Relaxed structures from a DFT study of interstitial Al inside the layer in free-standing monolayer 2H-MoSe2

They can include metastable forms and reference structures, such as a clean host or a free molecule. Learned potentials proposed many of the starting structures, and made any amorphous part.

A slab (AlMo36Se72, charge +2, net moment 1 μB), relaxed in r2SCAN+rVV10:
109
Lattice="19.822 0 0 -9.911 17.1663 0 0 0 19" pbc="T T F"
Se 4.702 10.307 7.727
Se 6.659 1.927 7.835
Se 9.945 1.91 7.84
Se 13.237 1.881 7.842
Se 0.076 2.018 7.816
Se 3.371 1.957 7.838
Se 16.534 1.97 7.824
Se -1.648 4.785 7.838
Se 1.663 4.79 7.824
Se 4.986 4.779 7.836
Se 8.286 4.78 7.843
Se 11.575 4.765 7.838
Se 14.871 4.761 7.838
Se -3.311 7.621 7.833
Se -0.038 7.61 7.83
Se 3.238 7.564 7.833
Se 6.602 7.633 7.845
Se 13.236 7.605 7.842
Se 9.909 7.655 7.849
Se 1.537 10.441 7.826
Se 11.708 10.429 7.762
Se -4.914 10.49 7.839
Se -1.679 10.477 7.83
Se 6.355 13.146 7.765
Se -0.023 13.348 7.837
Se 3.206 13.282 7.844
Se 9.988 13.325 7.843
Se -6.544 13.375 7.834
Se -3.277 13.365 7.835
Se -4.882 16.241 7.84
Se -1.611 16.227 7.836
Se 1.683 16.208 7.838
Se -8.139 16.297 7.828
Se 8.323 16.452 7.767
Se 8.223 10.589 7.913
Se 5.036 16.165 7.869
Mo 6.668 0.025 9.5
Mo 9.95 0 9.5
Mo 3.394 0.055 9.5
Mo 16.551 0.113 9.5
Mo 0.166 0.176 9.5
Mo -1.62 2.888 9.5
Mo 1.707 2.924 9.5
Mo 5.015 2.887 9.5
Mo 8.299 2.873 9.5
Mo 11.592 2.858 9.5
Mo 14.883 2.856 9.5
Mo -3.304 5.723 9.5
Mo 0.003 5.721 9.5
Mo 3.301 5.697 9.5
Mo 6.625 5.735 9.5
Mo 9.933 5.737 9.5
Mo 13.225 5.705 9.5
Mo 1.594 8.547 9.5
Mo 4.872 8.512 9.5
Mo -4.942 8.578 9.5
Mo -1.673 8.573 9.5
Mo 8.242 8.597 9.5
Mo 11.598 8.586 9.5
Mo 6.112 11.211 9.5
Mo 3.178 11.344 9.5
Mo 10.225 11.338 9.5
Mo -6.555 11.443 9.5
Mo -0.056 11.431 9.5
Mo -3.288 11.454 9.5
Mo 8.075 12.702 9.5
Mo 4.868 14.189 9.5
Mo -4.904 14.326 9.5
Mo -1.641 14.321 9.5
Mo 1.626 14.296 9.5
Mo -8.13 14.393 9.5
Al 9.03 15.017 9.501
Mo 3.342 17.137 9.5
Se 8.223 10.589 11.088
Se 5.036 16.165 11.131
Se 6.659 1.927 11.164
Se 9.945 1.91 11.16
Se 13.237 1.881 11.158
Se 0.076 2.018 11.185
Se 3.371 1.958 11.162
Se 16.534 1.97 11.176
Se -1.648 4.785 11.162
Se 1.662 4.79 11.176
Se 4.986 4.779 11.163
Se 8.286 4.78 11.157
Se 11.575 4.765 11.162
Se 14.872 4.761 11.162
Se -3.311 7.621 11.167
Se -0.038 7.61 11.169
Se 3.238 7.564 11.167
Se 6.602 7.633 11.155
Se 13.236 7.605 11.158
Se 9.909 7.655 11.151
Se 1.537 10.441 11.174
Se 11.708 10.429 11.238
Se -4.914 10.49 11.161
Se -1.679 10.477 11.169
Se 6.355 13.146 11.235
Se -0.023 13.348 11.163
Se 3.206 13.282 11.157
Se 9.988 13.324 11.158
Se -6.544 13.375 11.166
Se -3.277 13.365 11.165
Se -4.882 16.241 11.16
Se -1.611 16.227 11.164
Se 1.683 16.208 11.162
Se -8.139 16.297 11.173
Se 8.323 16.452 11.235
Se 4.702 10.307 11.273

A slab (AlMo36Se72, charge +2, net moment 3 μB), relaxed in r2SCAN+rVV10:
109
Lattice="19.822 0 0 -9.911 17.1663 0 0 0 19" pbc="T T F"
Se -1.651 4.975 7.718
Se -8.079 16.109 7.714
Se 4.777 16.11 7.717
Se 3.339 1.904 7.844
Se 6.624 1.913 7.834
Se 9.898 1.913 7.835
Se 13.183 1.904 7.846
Se 1.667 4.799 7.845
Se 4.967 4.775 7.842
Se 8.261 4.775 7.836
Se 11.555 4.774 7.844
Se 14.855 4.8 7.847
Se 3.317 7.64 7.835
Se 6.614 7.627 7.836
Se 9.907 7.626 7.836
Se 13.204 7.639 7.836
Se -3.322 7.685 7.842
Se 0.02 7.684 7.842
Se -4.949 10.493 7.831
Se -1.65 10.505 7.833
Se 1.648 10.493 7.831
Se 4.954 10.475 7.835
Se 8.26 10.478 7.842
Se 11.567 10.474 7.835
Se -6.567 13.307 7.84
Se -3.289 13.344 7.832
Se -0.011 13.344 7.833
Se 3.266 13.307 7.841
Se 6.588 13.324 7.845
Se 9.932 13.324 7.844
Se -4.896 16.201 7.84
Se -1.65 16.207 7.83
Se 1.596 16.202 7.841
Se 0.038 1.93 7.884
Se 16.484 1.929 7.885
Se 8.261 16.17 7.884
Mo 6.639 0.005 9.498
Mo 9.882 0.005 9.499
Al 18.173 0.954 9.499
Mo 1.705 2.89 9.5
Mo 4.978 2.859 9.498
Mo 8.26 2.871 9.499
Mo 11.543 2.859 9.5
Mo 14.818 2.89 9.502
Mo -1.65 3.327 9.503
Mo 3.314 5.741 9.499
Mo 6.616 5.726 9.499
Mo 9.906 5.726 9.499
Mo 13.207 5.741 9.501
Mo -3.294 5.779 9.502
Mo -0.007 5.778 9.501
Mo -1.651 8.616 9.5
Mo 1.672 8.606 9.499
Mo 4.965 8.578 9.499
Mo 8.26 8.575 9.499
Mo 11.555 8.578 9.499
Mo 14.848 8.607 9.5
Mo -3.3 11.446 9.499
Mo -0.001 11.446 9.499
Mo 3.294 11.416 9.499
Mo 6.596 11.427 9.499
Mo 9.925 11.427 9.499
Mo 13.227 11.415 9.498
Mo 8.261 14.246 9.5
Mo -8.205 14.284 9.498
Mo -4.926 14.289 9.498
Mo -1.651 14.302 9.498
Mo 1.625 14.289 9.499
Mo 4.904 14.284 9.5
Mo -9.505 16.934 9.499
Mo 6.206 16.933 9.501
Mo -6.561 17.131 9.498
Mo 3.261 17.132 9.5
Se 0.039 1.928 11.116
Se 16.484 1.927 11.116
Se 8.261 16.17 11.115
Se 3.34 1.903 11.154
Se 6.624 1.913 11.162
Se 9.896 1.913 11.164
Se 13.182 1.903 11.155
Se 1.668 4.799 11.155
Se 4.968 4.775 11.155
Se 8.26 4.774 11.162
Se 11.553 4.774 11.157
Se 14.854 4.8 11.156
Se 3.317 7.64 11.163
Se 6.614 7.626 11.162
Se 9.907 7.626 11.162
Se 13.203 7.641 11.164
Se -3.322 7.686 11.159
Se 0.021 7.685 11.158
Se -4.949 10.494 11.167
Se -1.651 10.506 11.165
Se 1.648 10.494 11.167
Se 4.954 10.474 11.163
Se 8.261 10.478 11.156
Se 11.567 10.475 11.163
Se -6.567 13.307 11.156
Se -3.289 13.344 11.165
Se -0.012 13.344 11.165
Se 3.266 13.307 11.158
Se 6.588 13.324 11.155
Se 9.933 13.324 11.154
Se -4.896 16.201 11.156
Se -1.651 16.206 11.167
Se 1.595 16.202 11.158
Se -1.65 4.977 11.286
Se -8.078 16.109 11.282
Se 4.777 16.109 11.283

A slab (AlMo36Se72, charge +2, net moment 1 μB), relaxed in r2SCAN+rVV10:
109
Lattice="19.822 0 0 -9.911 17.1663 0 0 0 19" pbc="T T F"
Se -1.651 4.974 7.718
Se -8.077 16.108 7.713
Se 4.778 16.11 7.717
Se 3.339 1.904 7.846
Se 6.624 1.913 7.835
Se 9.897 1.913 7.835
Se 13.182 1.903 7.846
Se 1.667 4.798 7.846
Se 4.968 4.775 7.842
Se 8.261 4.775 7.836
Se 11.554 4.774 7.843
Se 14.855 4.801 7.846
Se 3.317 7.639 7.835
Se 6.614 7.626 7.836
Se 9.907 7.626 7.836
Se 13.204 7.64 7.835
Se -3.322 7.685 7.842
Se 0.02 7.683 7.843
Se -4.948 10.493 7.831
Se -1.65 10.505 7.833
Se 1.648 10.493 7.831
Se 4.954 10.475 7.835
Se 8.261 10.478 7.843
Se 11.567 10.474 7.835
Se -6.566 13.306 7.841
Se -3.288 13.343 7.833
Se -0.011 13.344 7.833
Se 3.267 13.308 7.842
Se 6.589 13.324 7.845
Se 9.933 13.324 7.845
Se -4.895 16.201 7.841
Se -1.65 16.206 7.831
Se 1.595 16.202 7.841
Se 0.037 1.928 7.889
Se 16.484 1.929 7.888
Se 8.261 16.172 7.889
Mo 6.64 0.005 9.499
Mo 9.882 0.005 9.499
Al 18.178 0.95 9.507
Mo 1.706 2.891 9.501
Mo 4.979 2.86 9.499
Mo 8.26 2.871 9.499
Mo 11.542 2.859 9.5
Mo 14.818 2.891 9.501
Mo -1.654 3.327 9.504
Mo 3.314 5.741 9.5
Mo 6.616 5.726 9.499
Mo 9.906 5.726 9.499
Mo 13.207 5.742 9.5
Mo -3.294 5.78 9.501
Mo -0.006 5.776 9.501
Mo -1.651 8.615 9.5
Mo 1.673 8.606 9.499
Mo 4.966 8.578 9.499
Mo 8.261 8.575 9.499
Mo 11.555 8.578 9.499
Mo 14.848 8.607 9.5
Mo -3.3 11.445 9.499
Mo 0 11.445 9.499
Mo 3.295 11.415 9.499
Mo 6.597 11.427 9.5
Mo 9.925 11.426 9.5
Mo 13.227 11.415 9.499
Mo 8.261 14.244 9.501
Mo -8.204 14.283 9.5
Mo -4.925 14.288 9.499
Mo -1.65 14.302 9.499
Mo 1.625 14.289 9.499
Mo 4.906 14.284 9.5
Mo -9.497 16.931 9.501
Mo 6.203 16.937 9.501
Mo -6.56 17.131 9.5
Mo 3.26 17.131 9.5
Se 0.039 1.928 11.117
Se 16.481 1.928 11.117
Se 8.262 16.17 11.115
Se 3.341 1.903 11.155
Se 6.624 1.913 11.163
Se 9.896 1.913 11.164
Se 13.18 1.903 11.155
Se 1.668 4.8 11.156
Se 4.969 4.775 11.156
Se 8.261 4.775 11.162
Se 11.553 4.774 11.156
Se 14.854 4.801 11.155
Se 3.318 7.64 11.164
Se 6.614 7.626 11.162
Se 9.907 7.626 11.162
Se 13.203 7.64 11.164
Se -3.322 7.686 11.159
Se 0.021 7.685 11.158
Se -4.948 10.494 11.167
Se -1.65 10.506 11.165
Se 1.648 10.493 11.168
Se 4.954 10.474 11.164
Se 8.261 10.478 11.156
Se 11.567 10.474 11.164
Se -6.566 13.306 11.157
Se -3.288 13.344 11.165
Se -0.011 13.344 11.165
Se 3.267 13.307 11.157
Se 6.588 13.323 11.156
Se 9.934 13.323 11.155
Se -4.894 16.201 11.157
Se -1.65 16.206 11.167
Se 1.594 16.201 11.158
Se -1.651 4.977 11.287
Se -8.075 16.107 11.287
Se 4.777 16.109 11.284

A slab (AlMo36Se72, net moment 1 μB), relaxed in r2SCAN+rVV10:
109
Lattice="19.822 0 0 -9.911 17.1663 0 0 0 19" pbc="T T F"
Se 4.717 10.337 7.742
Se 8.291 16.461 7.745
Se 3.351 1.949 7.841
Se 6.643 1.925 7.839
Se 9.932 1.914 7.841
Se 13.227 1.905 7.843
Se 0.055 2.008 7.824
Se 16.522 1.986 7.826
Se -1.646 4.792 7.835
Se 1.658 4.79 7.828
Se 4.977 4.782 7.84
Se 8.278 4.783 7.846
Se 11.572 4.771 7.84
Se 14.876 4.775 7.834
Se -3.296 7.621 7.832
Se -0.029 7.615 7.83
Se 3.246 7.577 7.836
Se 6.606 7.644 7.848
Se 13.254 7.596 7.84
Se 9.916 7.653 7.85
Se 1.546 10.448 7.826
Se 11.752 10.398 7.756
Se -4.888 10.477 7.832
Se -1.666 10.478 7.831
Se 6.394 13.208 7.828
Se -0.025 13.348 7.836
Se 3.215 13.294 7.843
Se 10.043 13.292 7.844
Se -6.546 13.355 7.844
Se -3.28 13.36 7.836
Se -4.906 16.233 7.844
Se -1.625 16.226 7.84
Se 1.67 16.21 7.845
Se -8.179 16.281 7.834
Se 8.244 10.586 7.905
Se 4.999 16.196 7.864
Mo 3.365 0.045 9.5
Mo 6.647 0.021 9.5
Mo 9.934 0.007 9.5
Mo 13.236 -0.002 9.5
Mo 16.52 0.133 9.499
Mo 0.124 0.16 9.5
Mo -1.629 2.906 9.499
Mo 1.693 2.921 9.5
Mo 4.998 2.886 9.5
Mo 8.286 2.874 9.5
Mo 11.578 2.867 9.5
Mo 14.872 2.887 9.5
Mo -3.298 5.728 9.5
Mo 0.002 5.729 9.5
Mo 3.297 5.704 9.5
Mo 6.619 5.739 9.5
Mo 9.93 5.739 9.5
Mo 13.233 5.708 9.5
Mo 4.877 8.524 9.5
Mo -4.924 8.573 9.5
Mo -1.662 8.574 9.5
Mo 1.597 8.555 9.5
Mo 8.254 8.598 9.5
Mo 11.622 8.562 9.5
Mo 6.156 11.237 9.5
Mo 3.177 11.346 9.5
Mo 10.285 11.297 9.5
Mo -6.52 11.405 9.5
Mo -3.276 11.447 9.5
Mo -0.049 11.434 9.5
Mo 8.184 12.667 9.5
Mo -4.907 14.315 9.5
Mo -1.647 14.315 9.5
Mo 1.613 14.291 9.5
Mo 4.836 14.264 9.5
Mo -8.142 14.385 9.5
Al 8.84 15.003 9.499
Se 8.244 10.586 11.096
Se 4.999 16.197 11.135
Se 3.351 1.949 11.158
Se 6.643 1.925 11.16
Se 9.932 1.914 11.158
Se 13.227 1.905 11.156
Se 0.055 2.008 11.175
Se 16.522 1.986 11.173
Se -1.646 4.792 11.164
Se 1.658 4.79 11.171
Se 4.977 4.782 11.16
Se 8.278 4.783 11.154
Se 11.573 4.771 11.159
Se 14.876 4.775 11.165
Se -3.296 7.621 11.167
Se -0.029 7.615 11.169
Se 3.246 7.577 11.164
Se 6.606 7.643 11.152
Se 13.255 7.596 11.16
Se 9.916 7.653 11.15
Se 1.546 10.448 11.174
Se 11.752 10.398 11.245
Se -4.888 10.477 11.167
Se -1.666 10.478 11.169
Se 6.394 13.209 11.173
Se -0.025 13.348 11.163
Se 3.214 13.294 11.157
Se 10.044 13.292 11.156
Se -6.546 13.356 11.155
Se -3.28 13.36 11.164
Se -4.906 16.233 11.156
Se -1.625 16.226 11.159
Se 1.67 16.21 11.154
Se -8.18 16.281 11.166
Se 4.717 10.337 11.258
Se 8.291 16.461 11.254

A slab (AlMo36Se72, net moment 1 μB), relaxed in r2SCAN+rVV10:
109
Lattice="19.822 0 0 -9.911 17.1663 0 0 0 19" pbc="T T F"
Se -1.659 4.978 7.727
Se -8.08 16.102 7.726
Se 4.78 16.111 7.736
Se 6.613 1.908 7.839
Se 9.895 1.911 7.839
Se 13.184 1.904 7.847
Se 1.645 4.791 7.85
Se 4.951 4.766 7.848
Se 8.255 4.771 7.841
Se 11.559 4.773 7.847
Se 3.307 7.634 7.839
Se 6.608 7.624 7.841
Se 9.908 7.627 7.841
Se 13.209 7.639 7.84
Se -3.316 7.699 7.837
Se 0.013 7.69 7.841
Se -4.944 10.497 7.834
Se -1.647 10.513 7.834
Se 1.646 10.495 7.834
Se 4.951 10.475 7.839
Se 8.261 10.485 7.847
Se 11.569 10.481 7.84
Se -6.554 13.306 7.837
Se -3.282 13.344 7.834
Se -0.009 13.346 7.834
Se 3.265 13.309 7.841
Se 6.589 13.327 7.847
Se -4.897 16.193 7.84
Se -1.651 16.206 7.834
Se 1.595 16.201 7.84
Se 0.031 1.925 7.88
Se 3.32 1.89 7.85
Se 16.466 1.914 7.884
Se 14.869 4.8 7.852
Se 9.94 13.338 7.852
Se 8.239 16.165 7.884
Mo 6.636 -0.002 9.5
Mo 9.883 0.002 9.5
Al 18.217 0.98 9.5
Mo 4.966 2.849 9.5
Mo 1.691 2.884 9.5
Mo 8.255 2.866 9.5
Mo 11.541 2.857 9.5
Mo 14.817 2.885 9.5
Mo -1.675 3.301 9.5
Mo 3.299 5.737 9.5
Mo 6.606 5.721 9.5
Mo 9.905 5.724 9.5
Mo 13.213 5.741 9.5
Mo -3.284 5.813 9.5
Mo -0.025 5.797 9.5
Mo -4.966 8.612 9.5
Mo -1.651 8.628 9.5
Mo 1.665 8.608 9.5
Mo 4.957 8.577 9.5
Mo 8.258 8.577 9.5
Mo 11.559 8.581 9.5
Mo -6.587 11.421 9.5
Mo -3.294 11.45 9.5
Mo 3.291 11.418 9.5
Mo 6.594 11.428 9.5
Mo 9.927 11.433 9.5
Mo 0 11.451 9.5
Mo -8.17 14.277 9.5
Mo -4.916 14.283 9.5
Mo -1.646 14.302 9.5
Mo 1.625 14.29 9.5
Mo 4.896 14.275 9.5
Mo 8.255 14.251 9.5
Mo -9.541 16.927 9.5
Mo 6.239 16.954 9.5
Mo -6.554 17.106 9.5
Mo 3.247 17.129 9.5
Se 0.03 1.925 11.12
Se 3.32 1.89 11.15
Se 16.466 1.914 11.116
Se 14.869 4.8 11.148
Se 9.939 13.338 11.148
Se 8.239 16.165 11.116
Se 6.613 1.908 11.161
Se 9.895 1.911 11.161
Se 13.184 1.903 11.153
Se 1.645 4.791 11.15
Se 4.951 4.766 11.152
Se 8.255 4.771 11.159
Se 11.559 4.773 11.153
Se 3.307 7.634 11.161
Se 6.608 7.624 11.159
Se 9.907 7.627 11.159
Se 13.209 7.639 11.16
Se -3.316 7.699 11.163
Se 0.013 7.69 11.159
Se -4.944 10.497 11.166
Se -1.647 10.513 11.166
Se 1.646 10.495 11.166
Se 4.951 10.475 11.161
Se 8.261 10.485 11.153
Se 11.569 10.481 11.16
Se -6.554 13.306 11.163
Se -3.282 13.344 11.166
Se -0.009 13.346 11.165
Se 3.265 13.309 11.159
Se 6.589 13.327 11.153
Se -4.896 16.193 11.16
Se -1.651 16.206 11.166
Se 1.595 16.201 11.159
Se -1.659 4.978 11.273
Se -8.081 16.102 11.274
Se 4.78 16.111 11.263

A slab (AlMo36Se72, net moment 1 μB), relaxed in r2SCAN+rVV10:
109
Lattice="19.822 0 0 -9.911 17.1663 0 0 0 19" pbc="T T F"
Se 0.078 2.251 7.381
Se -1.651 4.964 7.536
Se 8.03 15.922 7.517
Se 4.821 16.109 7.543
Se 9.9 1.903 7.609
Se 13.228 1.891 7.571
Se 16.645 1.857 7.616
Se 8.259 4.767 7.645
Se 11.565 4.768 7.611
Se 14.887 4.772 7.586
Se 1.7 4.859 7.642
Se 13.208 7.639 7.638
Se -3.318 7.691 7.625
Se 0.016 7.7 7.633
Se -1.672 10.52 7.644
Se -0.036 13.343 7.635
Se 3.271 13.297 7.642
Se -1.692 16.201 7.633
Se 1.597 16.184 7.598
Se 3.339 1.851 7.731
Se 6.601 1.901 7.668
Se 4.965 4.766 7.677
Se 3.32 7.649 7.667
Se 6.615 7.624 7.682
Se 9.911 7.628 7.668
Se -4.982 10.521 7.668
Se 1.644 10.497 7.652
Se 4.954 10.458 7.687
Se 8.274 10.473 7.73
Se 11.552 10.489 7.724
Se 6.584 13.243 7.713
Se -3.358 13.369 7.691
Se 9.957 13.327 7.835
Se -6.671 13.397 7.785
Se -5.035 16.217 7.768
Se -8.552 16.397 8.204
Mo 18.9 0.597 8.866
Mo 11.582 2.844 9.245
Mo 14.898 2.843 9.215
Mo -1.563 3.145 9.209
Mo 6.414 17 9.21
Mo 3.258 17.141 9.237
Mo 1.719 2.948 9.285
Mo 4.978 2.871 9.348
Mo 8.277 2.857 9.296
Mo 6.622 5.714 9.324
Mo 9.924 5.703 9.296
Mo 13.235 5.705 9.262
Mo -3.302 5.77 9.261
Mo -0.006 5.801 9.281
Mo 3.318 5.758 9.328
Mo -4.963 8.593 9.3
Mo -1.655 8.616 9.295
Mo 1.656 8.608 9.317
Mo 4.954 8.567 9.345
Mo 11.571 8.55 9.334
Mo -3.312 11.446 9.326
Mo 3.283 11.421 9.325
Mo -0.014 11.45 9.305
Mo -1.662 14.307 9.31
Mo 1.622 14.289 9.282
Mo 4.895 14.26 9.305
Mo -3.281 17.162 9.333
Mo -0.018 17.159 9.267
Mo 8.265 8.549 9.352
Mo 6.576 11.379 9.379
Mo 9.913 11.387 9.426
Mo 13.224 11.419 9.378
Mo 8.198 14.145 9.416
Mo -4.964 14.294 9.409
Mo 3.371 0.038 9.531
Mo 11.593 14.209 9.595
Al 10.167 16.252 10.444
Se 0.006 1.939 10.826
Se 16.597 1.893 10.781
Se 9.947 1.9 10.924
Se 13.253 1.899 10.882
Se 11.596 4.733 10.92
Se 14.891 4.727 10.896
Se -3.309 7.645 10.944
Se 1.624 16.213 10.919
Se 6.651 1.917 10.982
Se 3.317 2.01 11.036
Se 8.287 4.75 10.964
Se 1.639 4.824 10.96
Se 4.973 4.789 10.99
Se -1.659 4.885 10.971
Se 3.292 7.641 10.996
Se 6.609 7.598 11
Se 9.929 7.576 10.986
Se 13.239 7.578 10.956
Se -0.006 7.673 10.962
Se 8.234 10.416 11.045
Se 11.591 10.412 11.037
Se -4.929 10.453 10.996
Se -1.653 10.496 10.972
Se 1.626 10.499 10.98
Se 4.909 10.452 11.016
Se -3.268 13.335 11.004
Se 3.248 13.334 10.966
Se 6.498 13.273 11.035
Se -0.009 13.354 10.96
Se -1.617 16.214 10.964
Se 4.821 16.182 10.953
Se -6.517 13.228 11.121
Se 9.853 13.231 11.147
Se 7.934 16.119 11.067
Se -4.814 16.211 11.068
Se -7.779 16.051 11.619

A slab (AlMo36Se72, net moment 3 μB), relaxed in r2SCAN+rVV10:
109
Lattice="19.822 0 0 -9.911 17.1663 0 0 0 19" pbc="T T F"
Se 4.716 10.335 7.74
Se 6.651 1.925 7.84
Se 9.944 1.908 7.844
Se 13.245 1.89 7.846
Se 0.057 2.019 7.82
Se 3.356 1.954 7.842
Se 16.534 2.008 7.798
Se -1.646 4.802 7.838
Se 1.658 4.793 7.829
Se 4.98 4.781 7.84
Se 8.283 4.78 7.846
Se 11.579 4.764 7.841
Se 14.875 4.777 7.838
Se -3.305 7.627 7.833
Se -0.036 7.62 7.83
Se 3.242 7.574 7.835
Se 6.601 7.639 7.848
Se 9.918 7.647 7.849
Se 13.247 7.602 7.84
Se 1.54 10.445 7.831
Se 11.729 10.41 7.756
Se -4.906 10.486 7.838
Se -1.678 10.479 7.83
Se 6.395 13.218 7.824
Se -0.041 13.346 7.838
Se 3.168 13.27 7.796
Se 10.026 13.302 7.846
Se -6.544 13.365 7.836
Se -3.286 13.361 7.835
Se -4.897 16.237 7.843
Se -1.619 16.225 7.839
Se 1.678 16.202 7.847
Se -8.166 16.293 7.835
Se 8.304 16.432 7.76
Se 8.234 10.571 7.911
Se 5.031 16.158 7.901
Mo 3.379 0.05 9.5
Mo 6.656 0.021 9.5
Mo 9.941 -0.002 9.5
Mo 0.141 0.18 9.501
Mo 16.555 0.199 9.501
Mo -1.626 2.915 9.501
Mo 1.694 2.925 9.5
Mo 5.004 2.887 9.5
Mo 8.294 2.871 9.5
Mo 11.593 2.86 9.5
Mo 14.889 2.885 9.5
Mo -3.301 5.736 9.5
Mo 0.002 5.737 9.5
Mo 3.299 5.704 9.5
Mo 6.621 5.736 9.5
Mo 9.936 5.733 9.5
Mo 13.23 5.712 9.5
Mo 4.868 8.523 9.5
Mo -4.935 8.578 9.5
Mo -1.671 8.579 9.5
Mo 1.593 8.551 9.5
Mo 8.254 8.585 9.5
Mo 11.616 8.572 9.5
Mo 6.149 11.225 9.5
Mo 10.255 11.3 9.5
Mo -6.543 11.427 9.5
Mo -0.061 11.431 9.5
Mo 3.173 11.36 9.5
Mo -3.287 11.452 9.5
Mo 8.145 12.684 9.5
Mo 4.741 14.166 9.5
Mo -4.91 14.319 9.5
Mo -1.657 14.316 9.5
Mo 1.607 14.275 9.5
Mo -8.126 14.383 9.5
Al 8.966 15.015 9.5
Mo 3.331 17.151 9.5
Se 8.234 10.571 11.089
Se 5.031 16.158 11.1
Se 6.651 1.925 11.16
Se 9.944 1.908 11.156
Se 13.245 1.89 11.155
Se 0.057 2.019 11.181
Se 3.356 1.954 11.158
Se 16.534 2.008 11.203
Se -1.645 4.802 11.163
Se 1.658 4.794 11.172
Se 4.98 4.781 11.16
Se 8.283 4.78 11.153
Se 11.579 4.764 11.16
Se 14.875 4.777 11.163
Se -3.305 7.627 11.168
Se -0.035 7.62 11.17
Se 3.242 7.574 11.165
Se 6.601 7.639 11.152
Se 9.918 7.647 11.151
Se 13.247 7.602 11.16
Se 1.54 10.445 11.169
Se 11.729 10.41 11.244
Se -4.906 10.486 11.163
Se -1.678 10.479 11.17
Se 6.395 13.218 11.176
Se -0.041 13.345 11.162
Se 3.168 13.27 11.205
Se 10.026 13.302 11.154
Se -6.544 13.365 11.164
Se -3.286 13.361 11.166
Se -4.896 16.237 11.157
Se -1.619 16.225 11.161
Se 1.678 16.202 11.154
Se -8.166 16.292 11.166
Se 8.304 16.431 11.241
Se 4.716 10.334 11.26

A slab (AlMo36Se72, charge +1, net moment 2 μB), relaxed in r2SCAN+rVV10:
109
Lattice="19.822 0 0 -9.911 17.1663 0 0 0 19" pbc="T T F"
Se 4.723 10.339 7.735
Se 6.646 1.927 7.838
Se 9.932 1.915 7.84
Se 13.225 1.903 7.841
Se 0.059 2.005 7.816
Se 3.357 1.951 7.84
Se 16.521 1.973 7.824
Se -1.646 4.785 7.838
Se 1.66 4.789 7.827
Se 4.979 4.781 7.838
Se 8.279 4.782 7.845
Se 11.573 4.769 7.839
Se 14.875 4.77 7.834
Se -3.299 7.62 7.833
Se -0.028 7.615 7.832
Se 3.249 7.576 7.836
Se 6.604 7.638 7.846
Se 9.916 7.649 7.849
Se 13.251 7.597 7.84
Se 11.739 10.403 7.755
Se -4.896 10.482 7.837
Se -1.667 10.477 7.831
Se 1.551 10.452 7.831
Se 6.397 13.216 7.821
Se -0.029 13.35 7.836
Se 3.2 13.297 7.827
Se 10.036 13.29 7.84
Se -6.534 13.361 7.835
Se -3.276 13.361 7.835
Se -4.895 16.236 7.841
Se -1.624 16.228 7.838
Se 1.661 16.213 7.842
Se -8.16 16.286 7.83
Se 8.288 16.422 7.77
Se 8.239 10.576 7.908
Se 4.985 16.188 7.866
Mo 3.378 0.047 9.499
Mo 6.653 0.023 9.5
Mo 9.932 0.008 9.5
Mo 16.521 0.115 9.497
Mo 0.139 0.164 9.498
Mo -1.628 2.889 9.498
Mo 1.693 2.917 9.499
Mo 5.002 2.887 9.5
Mo 8.287 2.874 9.501
Mo 11.579 2.866 9.5
Mo 14.873 2.877 9.499
Mo -3.3 5.724 9.499
Mo 0.004 5.725 9.499
Mo 3.3 5.703 9.5
Mo 6.619 5.737 9.501
Mo 9.931 5.737 9.5
Mo 13.231 5.706 9.5
Mo 4.882 8.527 9.501
Mo -4.93 8.573 9.5
Mo -1.663 8.574 9.5
Mo 1.603 8.554 9.5
Mo 8.252 8.588 9.5
Mo 11.616 8.567 9.5
Mo 6.148 11.231 9.499
Mo 10.266 11.296 9.499
Mo -6.534 11.424 9.5
Mo -3.278 11.45 9.5
Mo -0.05 11.436 9.5
Mo 3.189 11.368 9.5
Mo 8.156 12.672 9.499
Mo 4.804 14.242 9.499
Mo -4.903 14.318 9.5
Mo -1.647 14.319 9.5
Mo 1.612 14.294 9.5
Mo -8.119 14.378 9.499
Al 9.003 14.996 9.497
Mo 3.315 17.163 9.499
Se 8.239 10.577 11.092
Se 4.986 16.188 11.13
Se 6.646 1.927 11.163
Se 9.933 1.915 11.16
Se 13.226 1.903 11.158
Se 0.058 2.005 11.181
Se 3.356 1.951 11.159
Se 16.522 1.972 11.172
Se -1.646 4.784 11.16
Se 1.66 4.788 11.172
Se 4.979 4.781 11.163
Se 8.279 4.782 11.156
Se 11.573 4.769 11.161
Se 14.875 4.769 11.164
Se -3.299 7.619 11.166
Se -0.028 7.614 11.168
Se 3.249 7.576 11.165
Se 6.604 7.638 11.155
Se 9.916 7.649 11.152
Se 13.251 7.596 11.16
Se 11.739 10.404 11.244
Se -4.897 10.482 11.163
Se -1.668 10.477 11.17
Se 1.552 10.452 11.17
Se 6.398 13.218 11.177
Se 3.201 13.297 11.172
Se 10.035 13.289 11.156
Se -6.535 13.361 11.164
Se -3.277 13.361 11.165
Se -0.029 13.35 11.164
Se -4.896 16.236 11.158
Se -1.624 16.228 11.163
Se 1.662 16.213 11.157
Se -8.161 16.286 11.167
Se 8.289 16.422 11.225
Se 4.723 10.34 11.265
